DFT results

SCAN gives Ag5InSnSb (Pmm2) (+3% biaxial strain in the (001) plane, other dimensions held) an average DOS within approximately ±0.2 eV of the Fermi level of 0.279 states/eV per atom.
PBE predicts that ordered Sr0.5Ca0.5CuO2 (I4/mmm) (-0.5% biaxial strain in the (001) plane) has a V/N of 12.7 Å³ per atom.
LDA gives Au3Ag3Sn2 (Amm2) a calculated band gap E_g of 0.00 eV.
PBE gives In5AlN6 (P3m1) a unit-cell edge length a of 3.497 Å, a c-axis lattice parameter of 17.08 Å, a density ρ of 6.288 g cm⁻³, an average nearest-neighbor distance of 2.104 Å, a shortest center-to-vertex distance in the Al coordination polyhedron of 1.883 Å and a first-shell Al bond distance (max.) of 2.081 Å.
LDA gives 2H delafossite YCuO2 (at 3 GPa) a V/N of 14.4 Å³ per atom.
PBE+D3(BJ) gives Mo2Re2S7Se (P3m1) (+4.5% biaxial strain in the (0001) plane) a V/N of 18.4 Å³ per atom.
r2SCAN predicts that NaBe3FeF9 (P-6c2) has a total magnetic moment per atom of 0.29 μB per atom.
PBE gives a two-dimensional crystal of PbGeS2Se2 an average nearest-neighbor distance of 2.560 Å, a thickness t measured between outermost atomic centres of 3.369 Å, a unit-cell edge length a of 3.600 Å, a lattice parameter b of 6.666 Å and a mean distance d_avg of the 6 nearest atoms from the Pb site of 2.803 Å.
PBE predicts that La2Au4AgGa (R-3m) has an average DOS within approximately ±0.2 eV of the Fermi level of 0.513 states/eV per atom.
PBEsol predicts that Ac2ZnSn (Fm-3m) (-0.5% biaxial strain in the (001) plane) (remark: without LO-TO splitting) has a top zone-centre optical mode of 116 cm-1.
GFN1-xTB (tight binding) predicts that ordered W0.5Mo0.5SSe (Cm) (+1.5% biaxial strain in the (100) plane, other dimensions held) (remark: doubtful: it relaxed to a cell whose proportions differ from the given one's by over 8%) has an electron band mass of 0.88 m_e.
PBEsol gives PdS (P63/mmc) an average DOS within approximately ±0.2 eV of the Fermi level of 0.508 states/eV per atom and a ⟨v_F⟩ of 3.693 10⁵ m/s.
EAM (force field) gives NiAg2Al5 (Pmm2) (-2.4% biaxial strain in the (001) plane) (remark: doubtful: it relaxed to a cell whose proportions differ from the given one's by over 8%) a V/N of 16.0 Å³ per atom.
PET-OMAD-S (machine-learned potential) gives ordered CsBr0.5I0.5 (P4/mmm) a bulk modulus B_0 of 11 GPa.
GW (G0W0 from PBE) predicts that ordered Na0.5Li0.5S (P3m1) (+1.5% biaxial strain in the (0001) plane) has a calculated band gap E_g of 2.82 eV.
SevenNet-l3i5 (machine-learned potential) predicts that PtNi3Ti2Si2 (Pm) has a wavenumber of the lowest-lying optical phonon at the Brillouin zone centre (negative if imaginary) of 86.14 cm-1.
SCAN predicts that AlBN2 (P3m1) has a V/N of 8.2 Å³ per atom.
PET-OMat-S (machine-learned potential) predicts that ScNbSn4 (F222) (+3% biaxial strain in the (010) plane, other dimensions held) has an E(ε) − E(0) of 23.72 meV per atom and an average of the two in-plane principal stresses (tension taken as positive) of 5.199 GPa.
PBE gives Li2Fe3TeO8 (P6_3mc) (+1.5% biaxial strain in the (0001) plane) (remark: doubtful) an average DOS within approximately ±0.4 eV of the Fermi level of 0.487 states/eV per atom.
SevenNet-l3i5 (machine-learned potential) predicts that CsRbO (F-43m) (-1.5% biaxial strain in the (001) plane) has an E(ε) − E(0) of 2.536 meV per atom and an average of the two in-plane principal stresses (tension taken as positive) of -0.958 GPa.
PBE gives CoPd3Si8 (Cmmm) a V/N of 15.3 Å³ per atom.
PBEsol gives Pb2TeS (P-4m2) a calculated band gap E_g of 0.00 eV.
PBEsol predicts that KNiS6I (P312) has a unit-cell edge length a of 5.981 Å, a c-axis lattice parameter of 7.453 Å, a density ρ of 3.000 g cm⁻³ and an average nearest-neighbor distance of 2.350 Å.
PBEsol predicts that LiAgF2 (P63/mmc) has a density ρ of 5.902 g cm⁻³, an average nearest-neighbor distance of 2.130 Å, a unit-cell edge length a of 2.939 Å, a c-axis lattice parameter of 11.49 Å and a closest interatomic contact involving silver of 2.457 Å.
SevenNet-0 (machine-learned potential) predicts that TaSiC2 (P6_3mc) has a bulk modulus B_0 of 198 GPa.
B3LYP predicts that Zr3Ge3N8 (C2) (+0.5% biaxial strain in the (100) plane) has a calculated direct band gap of 3.136 eV.
PET-OMat-S (machine-learned potential) gives MnRuCo2Sn2 (P-3m1) (remark: without LO-TO splitting) a top zone-centre optical mode of 221 cm-1.
r2SCAN gives In3GaS4 (Cmmm) (on the lattice of In3GaSe4) (remark: without LO-TO splitting) a top zone-centre optical mode of 218 cm-1.
PBEsol predicts that YInN2 (P4/mmm) has a shear modulus (VRH average) of 107.7 GPa, a Hill-averaged Young's modulus of 265.7 GPa, a single-crystal elastic constant C11 of 320.8 GPa, a single-crystal elastic constant C12 of 79.48 GPa, a single-crystal elastic constant C13 of 99.34 GPa and a single-crystal elastic constant C33 of 300.4 GPa.
PBEsol predicts that WC-type NbN (P-6m2) (at 6 GPa) has a change in cell volume of -1.697 %.
PBEsol predicts that MoSeTe (Pm) has an average DOS within approximately ±0.4 eV of the Fermi level of 0.347 states/eV per atom.
PBE+D3(BJ) predicts that TaSe2 (P63/mmc) (on the lattice of TaS2) has an average nearest-neighbor distance of 2.556 Å and a mean distance d_avg of the 3 nearest atoms from the Se site of 2.556 Å.